compound; space group; system; theory; remark; result
α-alumina; No. 167; Mg_Al-V_Al, in its lowest form at each charge; DFT-HSE06; "the spin is unsure; the pair may not be bound; the supercell may bias an open shell's anisotropy; its two charges lie on unlike sites or axes; not checked against measurements"; "(-1/-2) charge transition level above the VBM at -1.5% hydrostatic volume change 1.880 eV; (-1/-2) charge transition level above the VBM at +1.5% hydrostatic volume change 1.712 eV; (-1/-2) charge transition level above the VBM at -2% biaxial strain in the (001) plane 1.664 eV; (-1/-2) charge transition level above the VBM at -1% strain under uniaxial stress along [100], most favorable defect orientation 1.800 eV; (-1/-2) charge transition level above the VBM at +1% strain under uniaxial stress along [100], most favorable defect orientation 1.781 eV"
β-silicon nitride; -; Hf_Si-Si_N, in its lowest form at each charge; DFT-HSE06; "the pair may not be bound; the supercell may bias an open shell's anisotropy; not checked against measurements"; "(-1/-2) charge transition level above the VBM at -1.5% hydrostatic volume change 4.651 eV; (-1/-2) charge transition level above the VBM at +1.5% hydrostatic volume change 4.638 eV; (-1/-2) charge transition level above the VBM at -2% biaxial strain in the (001) plane 4.690 eV; (-1/-2) charge transition level above the VBM at +2% biaxial strain in the (001) plane 4.564 eV; (-1/-2) charge transition level above the VBM at -1% strain under uniaxial stress along [100], most favorable defect orientation 4.637 eV; (-1/-2) charge transition level above the VBM at +1% strain under uniaxial stress along [100], most favorable defect orientation 4.630 eV"